Relaxed structures from a DFT study of a vacancy of Sn next to interstitial H in SnO (P4/nmm)

They can include metastable forms, forms that only their symmetry keeps from distorting, and reference structures, such as a clean host or a free molecule. Many lattices were held, and may come from another functional. Learned potentials proposed many of the starting structures, and made any amorphous part.

A supercell with the defect (1 H, 36 O and 35 Sn atoms, charge -1), relaxed in r2SCAN:
72
Lattice="-3.8079 3.8079 -9.8774 11.4238 0 0 -3.8079 -11.4238 0" pbc="T T T"
O 2.925 -6.745 -9.85
O -1.013 -6.633 -9.853
O 6.604 1.036 -9.853
O -6.655 -4.829 -9.84
O -3.043 -0.944 -9.792
O 4.729 -0.908 -9.812
O -0.934 -3.034 -9.745
O 1.167 -0.956 -9.738
Sn -2.911 -6.641 -8.759
Sn -2.818 -2.814 -8.767
Sn 0.939 -2.839 -8.76
Sn -6.62 -6.731 -8.736
Sn 0.955 -6.652 -8.748
Sn 4.741 -2.879 -8.741
Sn -2.915 0.881 -8.724
Sn 1.037 0.902 -8.713
Sn 4.728 1.014 -8.73
Sn -4.75 -8.59 -6.091
Sn 2.848 -8.574 -6.082
Sn -0.973 -8.547 -6.08
Sn -0.975 -4.765 -6.093
Sn 2.869 -4.79 -6.134
Sn 6.655 -4.761 -6.1
Sn -0.943 -0.975 -6.091
Sn 2.865 -0.958 -6.107
Sn 6.632 -0.953 -6.087
O -4.769 -6.678 -4.951
O 0.962 -4.78 -4.986
O 2.868 -2.887 -4.997
O -2.867 -0.957 -4.969
O 2.847 0.965 -4.959
O -2.861 -8.575 -4.905
O 4.769 -8.594 -4.933
O 0.934 -8.54 -4.926
O 2.865 -6.682 -4.935
O -0.975 -6.643 -4.905
O 4.764 -4.785 -4.941
O -2.884 -4.744 -4.918
O -0.948 -2.866 -4.916
O 6.626 -2.844 -4.935
O 0.979 -0.987 -4.938
O 4.733 -0.957 -4.905
O -0.938 0.915 -4.931
O 6.633 0.953 -4.918
Sn -2.882 -6.658 -3.759
Sn 4.768 -6.681 -3.783
Sn 0.95 -6.65 -3.779
Sn 0.974 -2.887 -3.806
Sn 4.739 -2.881 -3.788
Sn -2.875 -2.85 -3.775
Sn 0.961 0.932 -3.779
Sn 8.563 0.933 -3.783
Sn 4.732 0.962 -3.773
Sn -0.992 -8.553 -1.185
Sn 6.709 -8.622 -1.166
Sn 2.872 -0.957 -1.214
Sn 10.485 -0.955 -1.165
Sn 6.629 -0.897 -1.166
Sn 2.846 -8.519 -1.134
Sn -0.973 -4.758 -1.122
Sn 6.657 -4.768 -1.133
H 2.902 -3.827 -0.445
O -0.972 -10.496 -0.09
O 0.861 -8.559 -0.05
O 4.837 -8.649 -0.066
O -1.051 -6.682 -0.059
O 6.725 -6.733 -0.089
O 8.543 -0.873 -0.063
O 2.895 -2.962 -0.001
O 6.682 -2.756 -0.03
O 1.037 -1.042 -0.035
O 4.701 -0.969 -0.003

A supercell with the defect (1 H, 36 O and 35 Sn atoms, charge -1), relaxed in HSE06:
72
Lattice="-3.8079 3.8079 -9.8774 11.4238 0 0 -3.8079 -11.4238 0" pbc="T T T"
O -1.017 -6.628 -9.851
O -0.91 0.849 -9.871
O 6.598 1.044 -9.853
O 2.926 -6.748 -9.846
O -6.654 -4.835 -9.835
O -3.06 -0.943 -9.788
O 4.728 -0.904 -9.807
O -0.934 -3.045 -9.736
O 1.181 -0.956 -9.732
Sn 0.955 -6.65 -8.754
Sn -2.911 -6.641 -8.765
Sn -2.819 -2.814 -8.772
Sn 0.94 -2.839 -8.765
Sn -6.622 -6.733 -8.741
Sn 4.741 -2.882 -8.746
Sn -2.925 0.884 -8.733
Sn 1.044 0.903 -8.718
Sn 4.727 1.017 -8.735
Sn -4.747 -8.593 -6.09
Sn -0.973 -8.554 -6.079
Sn 2.848 -8.571 -6.076
Sn -0.974 -4.763 -6.088
Sn 2.869 -4.791 -6.115
Sn 6.655 -4.763 -6.096
Sn -0.946 -0.971 -6.087
Sn 2.867 -0.963 -6.102
Sn 6.633 -0.95 -6.086
O -4.763 -6.682 -4.957
O 0.959 -4.779 -4.979
O 2.87 -2.887 -4.987
O -2.87 -0.954 -4.972
O 2.849 0.96 -4.962
O -2.858 -8.581 -4.91
O 4.773 -8.595 -4.94
O 0.93 -8.542 -4.932
O 2.864 -6.685 -4.925
O -0.977 -6.645 -4.915
O 4.768 -4.788 -4.933
O -2.884 -4.743 -4.922
O -0.952 -2.862 -4.921
O 6.628 -2.843 -4.944
O 0.978 -0.988 -4.947
O 4.737 -0.956 -4.912
O -0.937 0.913 -4.933
O 6.633 0.957 -4.922
Sn -2.879 -6.661 -3.773
Sn 0.941 -6.657 -3.788
Sn 4.777 -6.689 -3.792
Sn 0.967 -2.88 -3.814
Sn 4.748 -2.876 -3.797
Sn -2.877 -2.848 -3.788
Sn 0.963 0.931 -3.79
Sn 8.562 0.935 -3.794
Sn 4.733 0.961 -3.785
Sn -0.995 -8.554 -1.175
Sn 6.712 -8.623 -1.157
Sn 2.873 -0.952 -1.204
Sn 10.482 -0.951 -1.157
Sn 6.629 -0.895 -1.158
Sn 2.844 -8.522 -1.124
Sn -0.982 -4.76 -1.114
Sn 6.662 -4.77 -1.124
H 2.907 -3.815 -0.445
O -0.971 -10.498 -0.085
O 4.841 -8.653 -0.067
O -1.062 -6.683 -0.061
O 6.731 -6.736 -0.089
O 8.539 -0.866 -0.061
O 0.854 -8.558 -0.048
O 6.685 -2.751 -0.029
O 1.036 -1.042 -0.038
O 4.704 -0.966 -0.003

A supercell with the defect (1 H, 36 O and 35 Sn atoms, charge -1), relaxed in PBEsol:
72
Lattice="-3.8079 3.8079 -9.8774 11.4238 0 0 -3.8079 -11.4238 0" pbc="T T T"
O 6.596 1.035 -9.855
O 0.904 2.835 -9.875
O 2.922 -6.738 -9.842
O -1.012 -6.627 -9.844
O -6.648 -4.828 -9.832
O -3.039 -0.937 -9.782
O 4.731 -0.914 -9.809
O -0.912 0.851 -9.835
O -0.942 -3.032 -9.736
O 1.159 -0.952 -9.738
Sn -2.831 -2.816 -8.754
Sn -6.618 -6.734 -8.726
Sn -2.914 -6.644 -8.748
Sn 0.954 -6.646 -8.732
Sn 4.744 -2.878 -8.729
Sn 0.94 -2.843 -8.749
Sn -2.927 0.888 -8.701
Sn 1.052 0.906 -8.695
Sn 4.725 1.013 -8.72
Sn -4.741 -8.599 -6.111
Sn -0.974 -8.553 -6.097
Sn 2.843 -8.569 -6.096
Sn -0.977 -4.763 -6.112
Sn 2.871 -4.79 -6.129
Sn 6.657 -4.763 -6.119
Sn -0.949 -0.967 -6.109
Sn 2.867 -0.966 -6.125
Sn 6.637 -0.943 -6.11
O 4.772 -8.596 -4.955
O -4.759 -6.687 -4.97
O 0.956 -4.775 -4.984
O 2.871 -2.885 -4.985
O 6.634 -2.84 -4.958
O 0.974 -0.987 -4.957
O -2.87 -0.946 -4.971
O 2.849 0.955 -4.972
O -2.853 -8.584 -4.908
O 0.927 -8.544 -4.932
O 2.861 -6.682 -4.927
O -0.979 -6.643 -4.922
O 4.773 -4.788 -4.933
O -2.885 -4.746 -4.925
O -0.961 -2.859 -4.934
O 4.742 -0.956 -4.92
O -0.937 0.917 -4.93
O 6.631 0.961 -4.925
Sn -2.88 -6.66 -3.761
Sn 0.937 -6.655 -3.776
Sn 4.784 -6.695 -3.784
Sn 0.958 -2.876 -3.806
Sn 4.756 -2.871 -3.789
Sn -2.879 -2.847 -3.779
Sn 0.966 0.926 -3.778
Sn 8.56 0.94 -3.781
Sn 4.731 0.96 -3.775
Sn -0.994 -8.558 -1.192
Sn 6.712 -8.623 -1.17
Sn 2.873 -0.973 -1.215
Sn 10.481 -0.95 -1.169
Sn 6.632 -0.89 -1.173
Sn 2.841 -8.517 -1.133
Sn -0.972 -4.753 -1.124
Sn 6.657 -4.768 -1.138
H 2.91 -3.846 -0.385
O -0.973 -10.506 -0.094
O 4.835 -8.641 -0.064
O -1.042 -6.681 -0.057
O 6.721 -6.734 -0.082
O 0.856 -8.564 -0.043
O 6.688 -2.761 -0.042
O 1.027 -1.045 -0.034
O 8.542 -0.869 -0.049

A supercell with the defect (1 H, 36 O and 35 Sn atoms, charge -1), relaxed in RPBE:
72
Lattice="-3.8079 3.8079 -9.8774 11.4238 0 0 -3.8079 -11.4238 0" pbc="T T T"
O -0.908 0.822 -9.876
O 6.601 1.028 -9.853
O 0.885 2.83 -9.875
O 2.93 -6.747 -9.834
O -1.025 -6.631 -9.845
O -6.648 -4.821 -9.83
O -0.933 -2.998 -9.764
O -3.006 -0.941 -9.819
O 4.721 -0.91 -9.819
O 1.142 -0.958 -9.744
Sn -6.605 -6.736 -8.705
Sn 0.947 -6.654 -8.71
Sn -2.925 -6.643 -8.731
Sn 4.736 -2.869 -8.709
Sn -2.82 -2.805 -8.738
Sn 0.939 -2.846 -8.73
Sn -2.909 0.874 -8.691
Sn 1.037 0.901 -8.679
Sn 4.719 1.011 -8.703
Sn -4.744 -8.601 -6.132
Sn 2.848 -8.567 -6.108
Sn -0.975 -8.539 -6.117
Sn -0.977 -4.761 -6.127
Sn 2.878 -4.795 -6.145
Sn 6.65 -4.756 -6.135
Sn -0.938 -0.971 -6.124
Sn 2.867 -0.968 -6.141
Sn 6.631 -0.945 -6.126
O -4.765 -6.685 -4.972
O 0.962 -4.782 -4.98
O 2.872 -2.893 -4.979
O -2.867 -0.949 -4.977
O 2.848 0.965 -4.978
O -2.857 -8.578 -4.907
O 4.775 -8.602 -4.94
O 0.929 -8.533 -4.927
O 2.871 -6.683 -4.908
O -0.981 -6.637 -4.904
O 4.774 -4.787 -4.912
O -2.89 -4.74 -4.921
O -0.953 -2.864 -4.919
O 6.629 -2.834 -4.942
O 0.983 -0.991 -4.936
O 4.733 -0.954 -4.908
O -0.931 0.913 -4.922
O 6.628 0.959 -4.918
Sn 0.969 -2.888 -3.765
Sn 8.563 0.934 -3.75
Sn -2.888 -6.656 -3.734
Sn 4.786 -6.695 -3.742
Sn 0.943 -6.649 -3.735
Sn 4.75 -2.872 -3.746
Sn 8.546 -2.843 -3.749
Sn 0.971 0.931 -3.75
Sn 4.726 0.967 -3.747
Sn 2.872 -0.978 -1.255
Sn 6.713 -8.632 -1.194
Sn -0.994 -8.542 -1.219
Sn 2.841 -8.506 -1.161
Sn -0.964 -4.751 -1.156
Sn 6.64 -4.767 -1.169
Sn 10.487 -0.954 -1.191
Sn 6.622 -0.889 -1.2
H 2.91 -3.873 -0.411
O -0.972 -10.496 -0.119
O 4.828 -8.653 -0.068
O 6.712 -6.736 -0.094
O 8.54 -0.871 -0.066
O 0.861 -8.549 -0.044
O -1.041 -6.668 -0.049
O 6.677 -2.759 -0.045
O 1.044 -1.056 -0.032
